First-principles data

W2Co3Al (P4/mmm, tetragonal) (at the lattice parameters of Ti2Co3Al) was studied in DFT-LDA, where its density of states N(E) averaged over approximately EF ± 0.2 eV equals 1.523 states/eV per atom, its spin polarisation near the Fermi level equals -16.41 % and its largest local spin magnetic moment μ_spin equals 1.031 μB. Within vdW-DF3-opt1, TiMo2S2Se4 (P3m1, trigonal) is found to have a density of states N(E) averaged over approximately EF ± 0.2 eV of 0.274 states/eV per atom. Within WC, ScPdGa (P-6m2) is found to have a density of states N(E) averaged over approximately EF ± 0.2 eV of 0.583 states/eV per atom and a ⟨vF⟩ of 4.411 10⁵ m/s. Lu6PdIn2 (P-62m, hexagonal) was studied in WC, where its density of states N(E) averaged over approximately EF ± 0.2 eV equals 1.283 states/eV per atom. Within r2SCAN meta-GGA, CoNi2Sn3 (P-3m1, trigonal) (at the lattice parameters of CoNi2Al3) is found to have a density of states N(E) averaged over approximately EF ± 0.2 eV of 0.224 states/eV per atom, a G_Hill of 108.0 GPa, an aggregate Young's modulus Y (VRH) of 300.3 GPa, a second-order elastic constant C11 of 623.0 GPa, a second-order elastic constant C12 of 390.0 GPa and a second-order elastic constant C13 of 360.9 GPa. SrCuSe2 (P4/mmm, tetragonal) was studied in HSE06 hybrid DFT, where its density of states N(E) averaged over approximately EF ± 0.2 eV equals 0.204 states/eV per atom and its ⟨vF⟩ equals 10.48 10⁵ m/s. Within DFT (PBEsol), ordered Sn0.6Ge0.4 (Imm2, orthorhombic) (-1% strain applied along the [001] axis) is found to have a density of states N(E) averaged over approximately EF ± 0.2 eV of 0.089 states/eV per atom, an energy relative to the unstrained structure of 0.515 meV per atom and a longitudinal stress in uniaxial tension (+) or compression (−) of -0.488 GPa. Pt4In3Tl (Fmmm, orthorhombic) was studied in rev-vdW-DF2, where its density of states N(E) averaged over approximately EF ± 0.2 eV equals 0.393 states/eV per atom. Within MS2, Ba2Ni2Pd2Sb3 (I-4m2, tetragonal) is found to have a density of states N(E) averaged over approximately EF ± 0.2 eV of 0.556 states/eV per atom. W (Pm-3n, cubic) (-1% strain applied along the [111] axis) was studied in AM05 (remark: doubtful: the average over energy may be far from the value at the Fermi level itself, and can even change the other way), where its density of states N(E) averaged over approximately EF ± 0.2 eV equals 0.357 states/eV per atom. Within DFT (PBEsol), C40 TiSi2 is found to have a density of states N(E) averaged over approximately EF ± 0.2 eV of 0.397 states/eV per atom. Within vdW-DF, Ge3Te4 (R-3m) (remark: doubtful) is found to have a density of states N(E) averaged over approximately EF ± 0.2 eV of 0.533 states/eV per atom. Within SCAN, NbW2CN2 (Amm2, orthorhombic) (-2% strain applied along the [100] axis) is found to have a density of states N(E) averaged over approximately EF ± 0.2 eV of 0.300 states/eV per atom. In3GaN3Sb (P3m1, trigonal) (+1% strain applied along the [0001] axis) was studied in r²SCAN+rVV10, where its density of states N(E) averaged over approximately EF ± 0.2 eV equals 0.171 states/eV per atom, its energy relative to the unstrained structure equals 0.253 meV per atom and its longitudinal stress in uniaxial tension (+) or compression (−) equals 0.686 GPa. Within rVV10, Os2Fe4GaSn (Amm2, orthorhombic) (+2.4% biaxial (010) strain at constant perpendicular cell length) is found to have a density of states N(E) averaged over approximately EF ± 0.2 eV of 0.950 states/eV per atom, a spin polarisation near the Fermi level of -6.50 % and a largest local spin magnetic moment μ_spin of 2.306 μB. BaIr2Cd5 (Immm, orthorhombic) was studied in DFT-LDA, where its density of states N(E) averaged over approximately EF ± 0.2 eV equals 0.454 states/eV per atom.